Calculated properties

Task: estimate the PBEsol at r²SCAN's lattice result for the B(C)-B(Si) complex in 4H-SiC (P6_3mc) (4H polytype, charge 0, Cs symmetry, local vibrational mode: the highest of 2, mostly of atoms other than the defect's B and B, in a phonon gap) (remark: its lab check passed, but had no case like this).
Answer: wave number within the harmonic approximation 678 cm^-1

Q: What does rev-vdW-DF2 give for the band of the bend of OH bonded to Si (mixed with the motion of the slab's own bonds; Si-O stretch of OH bonded to Si; 2 modes per cell) at the reacting site before the step O-HfCl3* + H2O2 → O-HfCl2(OOH)* + HCl (earlier: HfCl4 binds at O-H and loses Cl as HCl) on Q³ α-cristobalite SiO2(101) surface (4.9 SiOH nm⁻²) (cell covering 1.6 square nanometres) (remark: such values missed their lab check in r2SCAN+rVV10; less sure, as it couples to atoms that were held)?
A: The harmonic freq. (intensity-weighted avg.) is 848 cm^-1.

Q: What does PBEsol give for the band of the Hf-N stretch of NH2 bonded to Hf (mixed with the motion of the slab's own bonds; the higher in wavenumber of 2 such; one mode per cell) at the reacting site before the step N-HfCl(NH2)2* + NH3 → N-Hf(NH2)3* + HCl (earlier: HfCl4 binds at N-H and loses Cl as HCl, then NH3 replaces the grafted group's Cl with NH2, releasing HCl (twice)) on β-Si3N4(0001) covered with NH2 (6.0 nm⁻²) and NH (6.0 nm⁻²) (cell covering 1.5 square nanometres) (remark: such values missed their lab check in r2SCAN+rVV10; less sure, as it couples to atoms that were held)?
A: The wave number (harmonic) is 534 cm^-1.

Task: estimate the r²SCAN+rVV10 result for a loss peak (mostly the O-H stretch of hydrogen-bonded OH bonded to two Hf) in the infrared difference spectrum (after less before, reacting groups only, field normal to the surface, 20 cm-1 line width) of the step O-H* + SiMe3(NMe2) → O-SiMe3* + HNMe2 on amorphous HfO2 with a surface OH density of 6.7 nm⁻² (cell covering 1.2 square nanometres) (remark: such values missed their lab check in r2SCAN+rVV10; one small patch, and a learned potential made the glass; the product may have lower forms).
Answer: wave number (harmonic) 3528 cm^-1

Q: What does PBEsol give for the band of the Mo-O stretch of O bonded to Mo and Rh (one mode per cell) at the reacting site after the step MoO2Cl* → MoO2* + Cl* (earlier: MoO2Cl2 dissociates at its bond to Cl) on bare rhodium (111) substrate (cell covering 1.0 square nanometres) (remark: such values missed their lab check in r2SCAN+rVV10; the product may have lower forms)?
A: The wave number (harmonic) is 767 cm^-1.

Q: What does rev-vdW-DF2 give for the band of the bend of OH bonded to two Zn (the lower in wavenumber of 2 such; one mode per cell) at the reacting site after the step O-H* + SiH3(NiPr2) → O-SiH3* + HNiPr2 on amorphous InGaZnO4 with a surface OH density of 6.9 nm⁻² (cell covering 1.2 square nanometres) (remark: such values missed their lab check in r2SCAN+rVV10; one small patch, and a learned potential made the glass; the product may have lower forms; less sure, as it couples to atoms that were held)?
A: The wave number (harmonic) is 720 cm^-1.

Q: What does PBEsol give for the band of the symmetric Ir-O stretch of O bonded to two Ir and Ru (one mode per cell) at the reacting site after the step RuCp2 → Ru(C5H5)* + C5H5* on Ir(111) with fcc-site O at one-quarter-monolayer coverage in a (2×2) arrangement (cell covering 1.0 square nanometres) (remark: such values missed their lab check in r2SCAN+rVV10; the product may have lower forms)?
A: The wave number (harmonic) is 446 cm^-1.

Q: What does HSE06 at r²SCAN's lattice give for the V(O)-H(i) complex in cubic Sc2O3 (charge 0, C1 symmetry, local vibrational mode: the highest of 2) (remark: the H fills the vacancy)?
A: The wave number within the harmonic approximation is 1327 cm^-1.